compound  case  functional  remark  energy of the molecule beside the bond before it reacts (relative to the free gas and the empty glass) [eV]
hydrogenated amorphous silicon carbide (SiC:H) with 42% H (modelled as Si40C44H60)  reaction Si-C + H2S → Si-SH + H-C of one molecule with one Si-C bond, at one 1.9 Å bond picked for a low transition state, with the attacked Si bonded to 4 C, and the leaving C to 4 Si at angles of 84°, 104° and 136° to the bond  r2SCAN+rVV10  not checked against measurements; the glass is a bond-switching model  0.03
a-InGaZnO₄  reaction Zn-O + CH3OH → Zn-OCH3 + H-O of one molecule with one Zn-O bond, one reaction site chosen for a low transition state: 1.97 Å bond, attacked Zn 4-fold coordinated by O, leaving O linked to 2 Zn and 2 In, making angles of 84°, 113° and 166° with the bond  r2SCAN+rVV10  not checked against measurements; a learned potential made the glass; other bonds change too; the search is unsure in glasses with a metal  0.75
amorphous Ga2O3  reaction Ga-O + H2S → Ga-SH + H-O of one molecule with one Ga-O bond, at one 1.85 Å bond picked as typical, with the attacked Ga bonded to 5 O, and the leaving O to 2 Ga at an angle of 126° to the bond  r2SCAN+rVV10  not checked against measurements; a learned potential made the glass; other bonds change too; the search is unsure in glasses with a metal  1.46
amorphous ZrO2  reaction Zr-O + HBr → Zr-Br + H-O of one molecule with one Zr-O bond, at one 2.18 Å bond picked as typical, with the attacked Zr bonded to 7 O, and the leaving O to 3 Zr at angles of 102° and 103° to the bond  PBE0-D3(BJ) on r2SCAN+rVV10 geometries  not checked against measurements; a learned potential made the glass; other bonds change too; the search is unsure in glasses with a metal  3.82